Computed values

* (110)-oriented TiPd surface in P4/mmm, tetragonal, 21.7 Å film: r²SCAN γ_surf 2.00 J m⁻²
* (112̄0)-oriented MoMnGaC surface in P3̄m1, trigonal, 5.9 Å film: r2SCAN+rVV10 (remark: doubtful: it includes the strain energy of another functional's geometry) γ_surf 2.41 J m⁻²
* VMo2 in C2/m, (001) surface, 8.7 Å film: r2SCAN+rVV10 γ_surf 3.28 J m⁻²
* (010)-oriented Ba₄TeI₄ surface in C2/m, monoclinic, 7.3 Å film: HSE06 (remark: doubtful: it includes the strain energy of another functional's geometry) γ_surf 0.32 J m⁻²
* (100)-oriented Sc₄RuCo surface in I422, tetragonal, 6.3 Å film: r²SCAN γ_surf 1.23 J m⁻²
* (010)-oriented Ni₂GeSi surface in Pmc2₁, orthorhombic, 11.3 Å film: PBEsol γ_surf 2.24 J m⁻²
* (0001)-oriented hexagonal K₃Bi surface in P6₃/mmc, hexagonal, 21.7 Å film: r²SCAN γ_surf 0.20 J m⁻²
* (311)-oriented fcc Ag surface, 15.9 Å film: HISS (remark: doubtful: it includes the strain energy of another functional's geometry) γ_surf 0.91 J m⁻² [experimental value: Ag (Fm-3m): mean surface energy 1.14 J/m²]
* (010)-oriented Mo₂C surface in Pnnm, orthorhombic, 13.0 Å film: PBEsol γ_surf 3.36 J m⁻²
* BaIrGa2 in P63/mmc, (10-10) surface, 11.1 Å film: SG4 (remark: doubtful: it includes the strain energy of another functional's geometry) γ_surf 1.09 J m⁻²
* FeNi2 in I4/mmm, (110) surface, 5.2 Å film: PET-OMat-S (machine-learned potential) γ_surf 2.45 J m⁻²
* (110)-oriented MnNi₂Zn surface in Fm3̄m, cubic, 8.0 Å film: r2SCAN+rVV10 γ_surf 2.25 J m⁻²
* (101̄0)-oriented h-ScRuSi surface, 11.9 Å film: r²SCAN γ_surf 2.32 J m⁻²
* (100)-oriented Rb₅Au₃O₂ surface in Pbam, orthorhombic, 14.6 Å film: HSE06 γ_surf 0.22 J m⁻²
* (101̄0)-oriented LiYbCu₂P₂ surface in P3̄m1, trigonal, 10.2 Å film: HSE06 (remark: doubtful: it includes the strain energy of another functional's geometry) γ_surf 1.49 J m⁻²
* (101̄0)-oriented Y₃PtZn₂ surface in P3̄m1, trigonal, 8.5 Å film: MS-B86bl (remark: doubtful: it includes the strain energy of another functional's geometry) γ_surf 1.15 J m⁻²